According to HSE06 hybrid DFT, Hf2V (space group C2/m) has a mean atomic volume of 19.6 Å³ per atom.
At the MACE-MPA-0 (machine-learned potential) level, Hf4AuCuC2 (space group P-6m2) shows a mean atomic volume of 16.0 Å³ per atom.
According to PET-OMAD-S (machine-learned potential), trigonal PbHg2SeTe2 (space group P3m1, no. 156) (at a pressure of 2 GPa) has a mean atomic volume of 34.1 Å³ per atom.
According to DFT (PBEsol), cubic Nb7Ru (space group Im-3m, no. 229) has a mean atomic volume of 16.9 Å³ per atom.
According to r2SCAN meta-GGA, monoclinic Al5InNP3As2 (space group Pm, no. 6) has a mean atomic volume of 20.1 Å³ per atom.
At the HISS level, monoclinic Zr4HfAlN6 (space group C2/m, no. 12) ((001) in-plane biaxial strain of +1%) shows a mean atomic volume of 12.9 Å³ per atom.
According to rVV10, monoclinic C8H7SbS2 (space group P21, no. 4) has a mean atomic volume of 13.3 Å³ per atom.
According to DFT (PBEsol), tetragonal Sc9Pd11 (space group I4/m, no. 87) (at a pressure of 4 GPa) has a mean atomic volume of 16.6 Å³ per atom.